KRb3Cd2Cl4Br4 in Amm2; DFT-PBEsol; excess enthalpy over a mechanical mixture of I4/mmm Rb<sub>2</sub>CdCl<sub>2</sub>Br<sub>2</sub> and I4/mmm K<sub>2</sub>CdCl<sub>2</sub>Br<sub>2</sub>: 0.600 meV/atom